First-principles data

Compound  Symmetry  Functional  Remark  ω_max(Γ) [cm⁻¹]
cubic Mo-Co-Ag-Cu compound MoCoAgCu  F4̄3m, #216  PBEsol  without LO-TO splitting  222